Computed values

HfTa<sub>11</sub>C<sub>6</sub> [P-3m1] by r2SCAN → magnetic moment 0.0 Bohr magnetons per atom